First-principles data

| Formula | Space group | Method | Remark | Result |
|---|---|---|---|---|
| FeNi3 | P-6m2 | r²SCAN | - | electronic density of states at the Fermi level N(E_F) 0.75 per eV per atom |
| CuMnFeTe3 | P21/m | r²SCAN+rVV10 | - | zz component of the Cu electric-field-gradient tensor in its principal axis system -1.07 ×10²¹ V/m²; η_Q(Cu) 0.76; magnitude of the Cu quadrupole coupling constant 5.70 MHz; highest NQR transition frequency for Cu 3.11 MHz; zz component of the Mn electric-field-gradient tensor in its principal axis system -1.57 ×10²¹ V/m²; η_Q(Mn) 0.13 |
| Ca2Mg6Sn3 | P-62m | r²SCAN | - | electron count per formula unit in the interstitial region 1.25 |
| ordered LiGa0.5Al0.5Te2 | I-4 | r²SCAN+rVV10 | - | cell volume per atom 29.6 Å^3/atom |
| Mg2BiS | R-3m | r²SCAN | metallic, and in good metals electrons carry most of the heat | bulk-to-shear modulus ratio 3.12; longitudinal elastic wave velocity (v_l) 3.92 km s⁻¹; shear wave velocity 1.86 km s⁻¹; average sound velocity 2.09 km s⁻¹; Debye temperature (Θ_D) 221 K; minimal lattice thermal conductivity (k_min) 0.54 W m-1 K-1 |
| Sc2Au6Zn | P42/mnm | r²SCAN | - | zz component of the Sc electric-field-gradient tensor in its principal axis system -0.54 ×10²¹ V/m²; η_Q(Sc) 0.82; magnitude of the Sc quadrupole coupling constant 2.88 MHz; highest NQR transition frequency for Sc 0.571 MHz; zz component of the Zn electric-field-gradient tensor in its principal axis system -1.96 ×10²¹ V/m²; η_Q(Zn) 0.71 |
| Ba2MnB6O12 | R-3 | r²SCAN+U | - | linear pressure coefficient of E_g 7.9 meV/GPa; theoretical dE_g/d ln V -0.47 eV; volume dependence of the magnetic moment, ∂ln m/∂ln V 0.00; bulk modulus B 58.8 GPa |
| Ca2NiPtP2 | Pmc21 | r²SCAN | - | N_3d(E_F) of Ca in states/(eV·Ca atom) 0.052; N_3d(E_F) of Ni in states/(eV·Ni atom) 0.22; N_5d(E_F) of Pt in states/(eV·Pt atom) 0.057; N_3p(E_F) of P in states/(eV·P atom) 0.090 |
| Ca2FeNi3P4 | P-4m2 | r²SCAN | - | mean Bader basin volume V_Bader of Ca 12.2 Å3; mean Bader basin volume V_Bader of Fe 11.9 Å3; mean Bader basin volume V_Bader of Ni 12.5 Å3; mean Bader basin volume V_Bader of P 18.0 Å3 |
| Gd2Mo2C3 | C2/m | r²SCAN | - | electronic density of states at the Fermi level N(E_F) 0.24 per eV per atom |
| Pd9ZnIn2 | P4/mmm | r²SCAN | - | cell volume per atom 15.5 Å^3/atom |
| LaPd6Sb4 | P-6m2 | r²SCAN | - | mean Bader effective charge Q_B of La 1.54 e; mean Bader effective charge Q_B of Pd -0.37 e; mean Bader effective charge Q_B of Sb 0.17 e |